Calculated properties

Formula	Symmetry	Case	Functional	Theoretical widest gap near the Fermi level [eV]	Theoretical gap between filled and empty levels [eV]
BeGe2N4Zn	I-4, #82	Pb-for-Ge substitution (site 2 of 2), 1 out of 10	HSE	3.115	3.115